Calculated properties

* Sn4Pb4Se2Te3S3 (No. 6): r2SCAN (remark: doubtful: it includes the strain energy of another functional's geometry) mixing energy relative to Pb2Sn2SeTe3 and Pb2Sn2SeS3 in the R3m structure 35.23 meV/atom